transition-state theory on HSE06-D3(BJ)//r2SCAN+rVV10 run on amorphous Al2O3 surface bearing 7.2 OH groups per nm², MoCl5 adsorbed on a full inhibitor layer of pivalic acid (bound by tBuCOOH + OH* → C5H9O2* + H2O; 3.6 per nm²), less one molecule per cell,, in-plane cell area 1.11 nm², pressure of the gas 10 Pa (remark: not checked against measurements; one patch of a glass that a learned potential made; the slab has a lower form; with estimated vibrations) finished: log₁₀ of the equilibrium fractional surface coverage of the undissociated molecule at 400 °C, reactions excluded = -6.5
transition-state theory on r2SCAN+rVV10 run on clean Ru(0001), acetylacetone (enol) adsorbed, in-plane cell area 1.01 nm², pressure of the gas 10 Pa finished: log₁₀ of the equilibrium fractional surface coverage of the undissociated molecule at 250 °C, reactions excluded = 0.0